DFT results

Task: estimate the HISS result for Sn3TeSe8 in R-3m.
Answer: computed lowest direct bandgap 1.420 eV

Q: What does hybrid DFT (HSE06) give for In$_5$N$_2$P$_2$As in R3m, #160 (+0.8% biaxial strain parallel to (0001))?
A: The computed band-gap energy is 0.00 eV.

Q: What does evGW0@r²SCAN give for Pb3S2Se in Cmcm?
A: The computed band-gap energy is 1.38 eV.

Task: estimate the AK13 result for K$_2$Na$_2$SSe in P4mm, #99.
Answer: median photon energy hν for optical transitions 8.511 eV

Task: estimate the r²SCAN+D4 result for Cd2Zn3S2Se3 in Imm2 (+1.5% biaxial strain in the (001) plane).
Answer: computed band-gap energy 1.54 eV

Task: estimate the BEEF-vdW result for NiCuAl$_2$ in P4/mmm, #123.
Answer: near-Fermi-level density of states (DOS, window half-width ≈ 0.2 eV) 0.243 states/eV per atom, average Fermi velocity 9.115 10⁵ m/s, G$_H$ 60.53 GPa, aggregate Young's modulus Y (VRH) 158.2 GPa, elastic modulus C$_{11}$ 250.9 GPa and elastic modulus C$_{12}$ 38.31 GPa

Task: estimate the hybrid DFT (HSE06) result for TaVAl$_2$ in P4/mmm, #123.
Answer: computed band-gap energy 0.00 eV

Q: What does TASK give for MoSiC$_2$ in R3m, #160?
A: The near-Fermi-level density of states (DOS, window half-width ≈ 0.2 eV) is 0.335 states/eV per atom and the average Fermi velocity is 3.340 10⁵ m/s.

Q: What does DFT (PBEsol) give for Pd$_2$AgZn$_6$ in P$\bar{6}$2m, #189?
A: The K$_0$ is 124 GPa.

Task: estimate the DFT (PBEsol) result for Rb2NaInICl3 in Pm.
Answer: Debye characteristic temperature from elastic data 130.1 K

Task: estimate the hybrid DFT (HSE06) result for InAl5N4As2 in R3 (+0.8% biaxial strain in the (0001) plane).
Answer: computed lowest direct bandgap 2.375 eV

Task: estimate the HISS result for PtZn$_2$Al in P4/mmm, #123.
Answer: atomic volume 14.3 Å³/atom